Calculated properties

TiCo8 [I4/mmm]
functional: MEAM (force field)
G_Hill: 55.51 GPa
Hill-averaged Young's modulus: 152.0 GPa
C11: 318.6 GPa
C12: 101.6 GPa
C13: 160.9 GPa
C33: 261.6 GPa

Hg2Zn2OF6 [Fd-3m], neutral O vacancy, 44-atom host supercell, chemical potentials taken from the elemental phases
functional: r2SCAN+D4
energy of formation: 2.13 eV